DFT results

Compound & Symmetry & Theory & Remark & Result \\
\hline
monoclinic Cd₄S₃Te & Pm & DFT (PBEsol) & - & direction-averaged hole mass mh (harmonic mean) 0.206 m₀; modulus of rigidity (Hill average) 15.78 GPa; aggregate Young's modulus Y (VRH) 43.16 GPa; maximum zone-centre vibrational frequency of the computational cell 282.6 cm^-1; Hill-averaged Poisson ratio 0.367; longitudinal wave velocity of the polycrystalline aggregate 3.802 km s⁻¹ \\
cubic calcium palladium fluoride CaPdF₆ & Fm3̄m & EV93 & doubtful & direction-averaged hole mass mh (harmonic mean) 4.596 m₀ \\